crystal  case  method  remark  result
a 3-atom Mo cluster on TiN(111), with a full layer of O in the places of the next N, and H on one O in three  lowest form found, unreacted with the surface  r2SCAN+rVV10  this method missed its lab check; rests on an intact structure that is metastable against reacting with the surface; an idealized termination  average adatom–adatom binding energy per atom of the cluster, isolated-adatom reference (positive = attractive) 1.23 eV; single-atom removal energy, referenced to an isolated adatom on the surface 1.57 eV; E_form per atom (vs. bulk metal) 3.50 eV; average energy per atom needed to remove all atoms of the cluster from the surface to vacuum as free atoms 2.49 eV
Ti_2 on Si(111) terminated with 1 ML CH3, counted as one CH3 per top Si atom  best structure from the search, no reaction with the substrate  HSE06+D3(BJ)//r2SCAN+rVV10  the same calculation in r2SCAN+rVV10 missed its lab check; an atom lies within the surface; may include a change of the surface itself; rests on an intact structure that is metastable against reacting with the surface; the program warned about an electronic state; the flat form isn't level  average adatom–adatom binding energy per atom of the cluster, isolated-adatom reference (positive = attractive) -0.57 eV; single-atom removal energy, referenced to an isolated adatom on the surface -1.14 eV
Rh cluster with 5 atoms on a free-standing MoS2 single layer containing V_S at one in 16 top S sites  best structure from the search, no reaction with the substrate  DFT (PBEsol)  the same calculation in r2SCAN+rVV10 missed its lab check; each separated part has a vacancy of its own  average adatom–adatom binding energy per atom of the cluster, isolated-adatom reference (positive = attractive) -0.41 eV; fragmentation energy, N → 3 + 2 atoms, both fragments adsorbed -0.67 eV
a 3-atom Mo cluster on hydroxylated α-Al2O3(0001), with 15.3 bridging OH per nm²  lowest form found, unreacted with the surface  r2SCAN+rVV10  this method missed its lab check; rests on an intact structure that is metastable against reacting with the surface  average adatom–adatom binding energy per atom of the cluster, isolated-adatom reference (positive = attractive) 1.57 eV; single-atom removal energy, referenced to an isolated adatom on the surface 1.82 eV
W_6/SiO2(101) (α-cristobalite, 4.9 Si-CH3 nm⁻²)  best structure from the search, no reaction with the substrate  HSE06+D3(BJ)//r2SCAN+rVV10  the same calculation in r2SCAN+rVV10 missed its lab check; rests on an intact structure that is metastable against reacting with the surface  average adatom–adatom binding energy per atom of the cluster, isolated-adatom reference (positive = attractive) 3.83 eV; average energy per atom needed to remove all atoms of the cluster from the surface to vacuum as free atoms 4.26 eV; fragmentation energy, N → 4 + 2 atoms, both fragments adsorbed 7.42 eV
a 6-atom Ta cluster on bare θ-TaN(0001), ending in Ta  lowest form found, unreacted with the surface  DFT (PBEsol)  the same calculation in r2SCAN+rVV10 missed its lab check; a larger cell may hold a lower, longer shape  average adatom–adatom binding energy per atom of the cluster, isolated-adatom reference (positive = attractive) 0.95 eV; single-atom removal energy, referenced to an isolated adatom on the surface 1.24 eV; E_form per atom (vs. bulk metal) 0.63 eV; average energy per atom needed to remove all atoms of the cluster from the surface to vacuum as free atoms 8.30 eV; fragmentation energy, N → 4 + 2 atoms, both fragments adsorbed 1.24 eV; fragmentation energy, N → 3 + 3 atoms, both fragments adsorbed 1.28 eV
cluster of 3 Co atoms on Ru(0001)  best structure from the search, no reaction with the substrate  RPBE  the same calculation in r2SCAN+rVV10 missed its lab check  average adatom–adatom binding energy per atom of the cluster, isolated-adatom reference (positive = attractive) 0.25 eV; single-atom removal energy, referenced to an isolated adatom on the surface 0.63 eV; E_form per atom (vs. bulk metal) 0.56 eV; average energy per atom needed to remove all atoms of the cluster from the surface to vacuum as free atoms 3.79 eV